First-principles data

alpha-cristobalite SiO2 (101) surface carrying 4.9 × 10¹⁴ single silanols/cm², gain peak (mostly the antisymmetric Si-O stretch of O bonded to two Si) in the infrared difference spectrum (after less before, reacting groups only, field normal to the surface, 20 cm-1 line width) of the step O-H* + SiMe3Cl → O-SiMe2Cl* + CH4, 1.6 nm² cell | r2SCAN+rVV10 (remark: such values missed their lab check in r2SCAN+rVV10; the product may have lower forms) | harmonic wavenumber: 1119 cm^-1